{"formula": "trigonal Tm2O2CN2", "sg": "P-3m1", "xc": "r2SCAN+rVV10", "remark": "4f moments left out", "total magnetic moment per atom [Bohr magnetons per atom]": 0.00}
{"formula": "MgMnGa2N4", "sg": "Pmn21", "xc": "r2SCAN", "remark": "the magnetic order is undecided", "total magnetic moment per atom [Bohr magnetons per atom]": 0.38}
{"formula": "hexagonal PtTa2C", "sg": "P63/mmc", "xc": "r2SCAN", "total magnetic moment per atom [Bohr magnetons per atom]": 0.00}
{"formula": "BaNb2WO6", "sg": "P-62m", "xc": "r2SCAN", "total magnetic moment per atom [Bohr magnetons per atom]": 0.00}
{"formula": "tetragonal Hg4Ti2Hf", "sg": "I4/mmm", "xc": "r2SCAN", "total magnetic moment per atom [Bohr magnetons per atom]": 0.00}
{"formula": "Ni6Mo2Sb2O17", "sg": "R32", "xc": "r2SCANh", "remark": "the magnetic order is undecided", "total magnetic moment per atom [Bohr magnetons per atom]": 0.00}
{"formula": "tetragonal InCdSrLiSe4", "sg": "I-4", "xc": "r2SCAN", "total magnetic moment per atom [Bohr magnetons per atom]": 0.00}
{"formula": "rhombohedral CdTeI6", "sg": "R-3", "xc": "r2SCAN+rVV10", "total magnetic moment per atom [Bohr magnetons per atom]": 0.00}
{"formula": "Ge7As5", "sg": "C2/m", "xc": "r2SCAN", "total magnetic moment per atom [Bohr magnetons per atom]": 0.00}
{"formula": "tetragonal Mg23NaON7F24", "sg": "P4mm", "xc": "r2SCAN+rVV10", "total magnetic moment per atom [Bohr magnetons per atom]": 0.00}
{"formula": "NbRuB", "sg": "Pmma", "xc": "r2SCAN", "total magnetic moment per atom [Bohr magnetons per atom]": 0.00}
{"formula": "Ti2Ge2N", "sg": "P63mc", "xc": "r2SCAN", "total magnetic moment per atom [Bohr magnetons per atom]": 0.00}